Within PET-OMat-S (machine-learned potential), KAlSeTe in Cc is found to have a relative energy vs. I212121 ordering of -12.21 meV atom⁻¹.